| Formula | Symmetry | Case | Method | Remark | Result |
|---|---|---|---|---|---|
| w-AlN | - | H at an interstitial site, lowest-energy state along the hop path | PBEsol | a rival form or path lies close; not checked against measurements | lowest of the three principal elastic dipole components, charge +1, Fermi level pinned to the VBM (positive = lattice dilation) 3.4 eV; intermediate principal value of the elastic dipole tensor (positive = expansive) for charge state +1, Fermi level at the VBM 3.4 eV; largest eigenvalue of the defect force-dipole tensor at charge +1, with the Fermi level at the valence band edge (positive when the defect expands the lattice) 13.0 eV |
| hcp Ru | P63/mmc | Si on Ru's site | r2SCAN | the same calculation in PBEsol missed its lab check | lowest eigenvalue of the elastic dipole tensor (positive for lattice expansion) -2.8 eV; median of the three elastic dipole tensor eigenvalues (positive when the crystal tends to expand) -2.8 eV; elastic dipole tensor, max. principal value (> 0 for expansion) -0.8 eV |
| zinc-blende GaP | F-43m | O on P's site next to Si on Ga's site, in its lowest form at each charge | r2SCAN | the pair may not be bound; not checked against measurements | lowest of the three principal elastic dipole components, charge +2, Fermi level pinned to the VBM (positive = lattice dilation) -7.7 eV; intermediate principal value of the elastic dipole tensor (positive = expansive) for charge state +2, Fermi level at the VBM 1.4 eV; largest eigenvalue of the defect force-dipole tensor at charge +2, with the Fermi level at the valence band edge (positive when the defect expands the lattice) 2.0 eV |
| wurtzite GaN | P63mc | P on N's site, in its lowest form at each charge | HSE06 | not checked against measurements | lowest of the three principal elastic dipole components, charge +1, Fermi level pinned to the VBM (positive = lattice dilation) 13.9 eV; intermediate principal value of the elastic dipole tensor (positive = expansive) for charge state +1, Fermi level at the VBM 19.6 eV; largest eigenvalue of the defect force-dipole tensor at charge +1, with the Fermi level at the valence band edge (positive when the defect expands the lattice) 20.8 eV |
| rock-salt MgO | - | O vacancy paired with a N substitutional on O, ground-state configuration in each charge state | r2SCAN | the supercell may bias an open shell's anisotropy; not checked against measurements | algebraically smallest eigenvalue of Pij, the elastic dipole tensor, in the 0 charge state (positive if the crystal expands) 4.7 eV; second-largest principal component of the elastic dipole tensor for charge state 0 (positive if the defect expands the lattice) 6.3 eV; largest eigenvalue of the defect force-dipole tensor at charge 0 (positive when the defect expands the lattice) 6.6 eV |
| MnP-type NiSi | Pnma | B on Si's site | r2SCAN | not checked against measurements | lowest eigenvalue of the elastic dipole tensor (positive for lattice expansion) -10.3 eV; median of the three elastic dipole tensor eigenvalues (positive when the crystal tends to expand) -8.4 eV; elastic dipole tensor, max. principal value (> 0 for expansion) -4.8 eV |
| α-Al2O3 | R-3c | interstitial Cu, in the lowest form on its migration path | PBEsol | the supercell may bias an open shell's anisotropy; not checked against measurements | lowest of the three principal elastic dipole components, charge +2, Fermi level pinned to the VBM (positive = lattice dilation) 6.4 eV; intermediate principal value of the elastic dipole tensor (positive = expansive) for charge state +2, Fermi level at the VBM 10.2 eV; largest eigenvalue of the defect force-dipole tensor at charge +2, with the Fermi level at the valence band edge (positive when the defect expands the lattice) 35.2 eV |
| wurtzite ZnO | P63mc | Ru on Zn's site, in its lowest form at each charge | DD-r2SCAN | not checked against measurements | lowest of the three principal elastic dipole components, charge +1, Fermi level pinned to the VBM (positive = lattice dilation) 7.1 eV; intermediate principal value of the elastic dipole tensor (positive = expansive) for charge state +1, Fermi level at the VBM 8.5 eV; largest eigenvalue of the defect force-dipole tensor at charge +1, with the Fermi level at the valence band edge (positive when the defect expands the lattice) 8.5 eV |
| diamond-cubic Ge | - | Ta at an interstitial site, lowest-energy state along the hop path | r2SCAN | this method missed its lab check | lowest of the three principal elastic dipole components, charge +1, Fermi level pinned to the VBM (positive = lattice dilation) 6.2 eV; intermediate principal value of the elastic dipole tensor (positive = expansive) for charge state +1, Fermi level at the VBM 7.7 eV; largest eigenvalue of the defect force-dipole tensor at charge +1, with the Fermi level at the valence band edge (positive when the defect expands the lattice) 7.7 eV |
| beta-Si3N4 | - | native Si interstitial, ground-state configuration in each charge state | r2SCAN | the spin is unsure; not checked against measurements | algebraically smallest eigenvalue of Pij, the elastic dipole tensor, in the 0 charge state (positive if the crystal expands) 0.9 eV; second-largest principal component of the elastic dipole tensor for charge state 0 (positive if the defect expands the lattice) 8.1 eV; largest eigenvalue of the defect force-dipole tensor at charge 0 (positive when the defect expands the lattice) 17.7 eV |
| cubic In2O3 | - | Cu substitutional on In, ground-state configuration in each charge state | HSE06 | the supercell may bias an open shell's anisotropy; not checked against measurements | lowest of the three principal elastic dipole components, charge -1, Fermi level pinned to the VBM (positive = lattice dilation) -6.4 eV; intermediate principal value of the elastic dipole tensor (positive = expansive) for charge state -1, Fermi level at the VBM -2.4 eV; largest eigenvalue of the defect force-dipole tensor at charge -1, with the Fermi level at the valence band edge (positive when the defect expands the lattice) -0.1 eV |
| polar orthorhombic HfO2 | Pca21 | O vacancy, ground-state configuration in each charge state | HSE06 | not checked against measurements | algebraically smallest eigenvalue of Pij, the elastic dipole tensor, in the 0 charge state (positive if the crystal expands) -4.7 eV; second-largest principal component of the elastic dipole tensor for charge state 0 (positive if the defect expands the lattice) -2.8 eV; largest eigenvalue of the defect force-dipole tensor at charge 0 (positive when the defect expands the lattice) -0.8 eV |
| A-La2O3 | - | K at an interstitial site, lowest-energy state along the hop path | r2SCAN | not checked against measurements | lowest of the three principal elastic dipole components, charge +1, Fermi level pinned to the VBM (positive = lattice dilation) 8.0 eV; intermediate principal value of the elastic dipole tensor (positive = expansive) for charge state +1, Fermi level at the VBM 12.7 eV; largest eigenvalue of the defect force-dipole tensor at charge +1, with the Fermi level at the valence band edge (positive when the defect expands the lattice) 12.7 eV |
| C | Fd-3m | substitutional Y, ground-state configuration in each charge state | HSE06 | - | algebraically smallest eigenvalue of Pij, the elastic dipole tensor, in the 0 charge state (positive if the crystal expands) 34.4 eV; second-largest principal component of the elastic dipole tensor for charge state 0 (positive if the defect expands the lattice) 47.8 eV; largest eigenvalue of the defect force-dipole tensor at charge 0 (positive when the defect expands the lattice) 65.6 eV |
| HfZrO4 | Pc | O vacancy paired with a N substitutional on O, ordered alloy, ground-state structure in each charge state | HSE06 | not checked against measurements | lowest of the three principal elastic dipole components, charge +1, Fermi level pinned to the VBM (positive = lattice dilation) -5.0 eV; intermediate principal value of the elastic dipole tensor (positive = expansive) for charge state +1, Fermi level at the VBM 3.4 eV; largest eigenvalue of the defect force-dipole tensor at charge +1, with the Fermi level at the valence band edge (positive when the defect expands the lattice) 6.9 eV |
| diamond cubic Si | Fd-3m | Sn on Si's site next to interstitial N, in its lowest form at each charge | HSE06 | - | lowest of the three principal elastic dipole components, charge -1, Fermi level pinned to the VBM (positive = lattice dilation) -3.6 eV; intermediate principal value of the elastic dipole tensor (positive = expansive) for charge state -1, Fermi level at the VBM 8.6 eV; largest eigenvalue of the defect force-dipole tensor at charge -1, with the Fermi level at the valence band edge (positive when the defect expands the lattice) 19.4 eV |